{"formula": "RbNaAg2Se2Te4", "sg": "C2, monoclinic", "xc": "r2SCAN meta-GGA", "average distance from Rb to its 16 nearest neighbors [Å]": 3.967, "average distance from Na to its 16 nearest neighbors [Å]": 3.963}